* trimethyl(pyrrolidino)silane adsorbed on diamond(100)-(2×1), with one H on each dimer atom, coverage 0.99 per nm², intact: RPBE-D3//r²SCAN+rVV10 (remark: not checked against measurements) adsorption energy (negative if bound) -0.61 eV